With LDA, we obtain for anatase-phase TiO₂ with 1 Ti replaced by Y and 1 O replaced by Cl in a cell of 16 formula units (lowest arrangement found, stress-free, space group Pm, the ideal anatase cell's axes a ≤ b, single domain at 0 K and fixed strain) (remark: the same calculation in r2SCAN+rVV10 missed its lab check; the cell is polar, so this may be a frozen ferroelectric's response; its symmetry isn't settled; one mode may be slightly unstable) a secant permittivity along b between ±1 MV/cm of 65.8, a change in polarization along b on applying 1 MV/cm of 5.73 μC/cm² and a stored energy density at 1 MV/cm along the b axis of 2.44 J/cm³.

With LDA, we obtain for perovskite CaHfO3 (stress-free, space group Pnma, pseudocubic axes a ≤ b ≤ c, single domain at 0 K and fixed strain) (remark: not checked against measurements) an a-axis relative permittivity between −1 and +1 MV/cm of 38.3, an induced dipole moment per unit volume along a at 1 MV/cm of 3.31 μC/cm² and a stored energy density at 1 MV/cm along a of 1.65 J/cm³.

With r2SCAN+rVV10 with PBEsol's Born charges and ε∞, we obtain for rutile TiO2 with 2 Pb for Ti and 2 O vacancies in 8 formula units (lowest arrangement found, stress-free, space group Cm, the ideal rutile cell's axes a ≤ b, single domain at 0 K and fixed strain) (remark: this method missed its lab check; the rutile cell is probably only metastable; the rutile cell is partly reconstructed; the cell is polar, so this may be a frozen ferroelectric's response; undoped rutile TiO2 comes out much too soft) a secant permittivity along b between ±1 MV/cm of 60.8, an induced polarisation along the b axis at 1 MV/cm, in the stiffer sense of 5.22 μC/cm², a Wst (1 MV/cm, E ∥ b, stiffer sense) of 2.58 J/cm³, a b-axis polarization induced by a 1 MV/cm field of the softer polarity of 5.36 μC/cm² and an energy-storage density W at E = 1 MV/cm (E ∥ b, softer polarity) of 2.70 J/cm³.

With GGA-PBEsol, we obtain for the 8-formula-unit anatase TiO₂ supercell with 6 Ge substituted for Ti (one quasi-random cell, stress-free, space group C2/m, the ideal anatase cell's axes a ≤ b, single domain at 0 K and fixed strain) (remark: the same calculation in r2SCAN+rVV10 missed its lab check) a secant permittivity along b between ±1 MV/cm of 17.8, a change in polarization along b on applying 1 MV/cm of 1.49 μC/cm² and a stored energy density at 1 MV/cm along the b axis of 0.75 J/cm³.

With r2SCAN+rVV10 with PBEsol's Born charges and ε∞, we obtain for anatase TiO2 with 1 Te for Ti in 8 formula units (stress-free, space group Cm, the ideal anatase cell's axes a ≤ b, single domain at 0 K and fixed strain) (remark: this method missed its lab check; functionals disagree on whether it's polar; the cell is polar, so this may be a frozen ferroelectric's response) an a-axis relative permittivity between −1 and +1 MV/cm of 64.3, an induced dipole moment per unit volume along a at 1 MV/cm of 5.60 μC/cm² and a stored energy density at 1 MV/cm along a of 2.77 J/cm³.

With r2SCAN+rVV10 with PBEsol's Born charges and ε∞, we obtain for a BaTiO₃-based perovskite alloy with 1 Y on the Ti sublattice and 1 F on the O sublattice per 8 formula units (lowest arrangement found, stress-free, space group P1, pseudocubic axes a ≤ b ≤ c, single domain at 0 K and fixed strain) (remark: this method missed its lab check; the cell is polar, so this may be a frozen ferroelectric's response) an a-axis relative permittivity between −1 and +1 MV/cm of 33.6, a change in a-axis polarization from 0 to 1 MV/cm for the field polarity with the smaller response of 2.64 μC/cm², a Wst (1 MV/cm, E ∥ a, stiffer sense) of 1.29 J/cm³, an induced polarization along the a axis at 1 MV/cm for the softer field polarity of 3.13 μC/cm² and an energy stored per unit volume at 1 MV/cm along a, in the more easily polarised sense of 1.63 J/cm³.

Calculations on (Zn + F)-doped rutile TiO₂ (8-f.u. cell, 1 Ti replaced with Zn, 2 O replaced with F) (lowest arrangement found, stress-free, space group C2/m, the ideal rutile cell's axes a ≤ b, single domain at 0 K and fixed strain) with LDA (remark: the same calculation in r2SCAN+rVV10 missed its lab check; undoped rutile TiO2 comes out much too soft) yield a secant permittivity along b between ±1 MV/cm of 82.3, a change in polarization along b on applying 1 MV/cm of 7.20 μC/cm² and a stored energy density at 1 MV/cm along the b axis of 3.48 J/cm³.

With GGA-PBEsol, we obtain for F-doped anatase TiO₂ with 4 F substituting for O and 1 titanium vacancy per 16 formula units (lowest arrangement found, stress-free, space group C2, the ideal anatase cell's axes a ≤ b, single domain at 0 K and fixed strain) (remark: the same calculation in r2SCAN+rVV10 missed its lab check) a secant permittivity along b between ±1 MV/cm of 61.2, an induced polarisation along the b axis at 1 MV/cm, in the stiffer sense of 5.17 μC/cm², a Wst (1 MV/cm, E ∥ b, stiffer sense) of 2.53 J/cm³, a b-axis polarization induced by a 1 MV/cm field of the softer polarity of 5.49 μC/cm² and an energy-storage density W at E = 1 MV/cm (E ∥ b, softer polarity) of 2.73 J/cm³.